{"compound": "aqueous [Cu(CH2N5)2(OH)(H2O)2]⁻", "system": "square pyramidal, doublet, ligand bound by 2 ring N; ligand, in any protonation state: 5-aminotetrazolate", "method": "ωB97M-V/SMD//B3LYP-D4 with no outer waters", "Wiberg bond order from Cu to the ligand's ring N": 0.25, "Wiberg bond order from Cu to hydroxide": 0.31, "lowest Wiberg bond order from Cu to water": 0.04, "highest Wiberg bond order from Cu to water": 0.13}